Computed values

With rev-vdW-DF2, we obtain for the CHCHCCCHC adsorbate on Ir(211) a nearest surface Ir distance from adsorbate C of 1.87 Å, a longest C–C bond in the adsorbed species of 1.46 Å and a r(C–H) within the adsorbate of 1.10 Å.
Calculations on cyclopentadiene adsorbed on Al/Ir-terminated IrAl(110) with rev-vdW-DF2 yield a nearest surface Ir distance from adsorbate C of 2.21 Å and a longest C–C bond in the adsorbed species of 1.52 Å.
Calculations on CN adsorbate on IrSi(011) with Si termination, indexed with axes b < a < c with rev-vdW-DF2 yield a nearest surface Ir distance from adsorbate C of 1.95 Å, a nearest surface Si distance from adsorbate N of 1.91 Å and a r(C–N) within the adsorbate of 1.21 Å.